Within r2SCAN+rVV10, In2WO5(O2) [Pna21] is found to have a calculated least direct gap of 2.53 eV. Na3VO4·3H2O [No. 146] was studied in DFT-r2SCAN, where its volume equals 9.3 Å³/atom. CsRb3Au4 [R-3m] was studied in DFT-r2SCAN, where its calculated band gap equals 0.75 eV. Within r2SCAN+rVV10, HgP2 [No. 164] is found to have a shear modulus of 17 GPa and a Young's modulus of 43 GPa. Within DFT-HSE06, Sr2MgRhO6 [No. 87] is found to have a net moment of 0.00 μB/atom. CsTlGe2Te3 [No. 198] was studied in r2SCANh, where its net moment equals 0.00 μB/atom. Within DFT-r2SCAN, Co5Ni2In11 [C2] (remark: the magnetic order is undecided) is found to have a largest atomic moment of 1.74 μB, a magnetisation of 0.07 T, a size of the spin polarisation at Fermi level of 8 % and a lead of parallel spins over the best other order of -1 meV per magnetic atom. The (11-20) surface of MoFe3Al6Si2 [R-3m] was studied in DFT-r2SCAN, where its surface energy equals 1.68 J/m2. Within DFT-r2SCAN, TaRh3Ge3 [No. 1] is found to have an energy of formation of -0.51 eV/atom. Cs2Ba3Bi4 [No. 62] was studied in r2SCAN+rVV10, where its volume equals 45.0 Å³/atom. TiNbSe2 [No. 194] was studied in vdW-DF3-opt2, where its energy of formation equals -0.91 eV/atom. Na3FeSc2Ir2O9 [R3m] was studied in DFT-r2SCAN, where its magnetisation with spins free to turn equals 0.00 T and its net moment per magnetic atom with spins free to turn equals 0.00 μB. The (211) surface plane of NiIr7 [No. 225] was studied in DFT-r2SCAN, where its surface energy equals 2.90 J/m2. Within r2SCAN, harmonic, LiCaP [No. 194] is found to have a lowest optical phonon at Γ (negative if imaginary) by r2SCAN of 109 cm⁻¹, a highest phonon at Γ without the LO shift by r2SCAN of 465 cm⁻¹, a lowest phonon among the waves that double the cell (negative if imaginary) by r2SCAN of -63 cm⁻¹, a most imaginary phonon (negative, or 0 if there is none) by r2SCAN of -63 cm⁻¹ and a top of the phonon spectrum by r2SCAN of 497 cm⁻¹. Within r2SCANh, ZrTiF6 [No. 225] is found to have an energy of formation of -3.80 eV/atom. Within HSE06 fit to orders, Cu2MoO5 [No. 88] (transition: Néel) is found to have a Curie-Weiss temperature by the fit to orders in HSE06 of 5 K.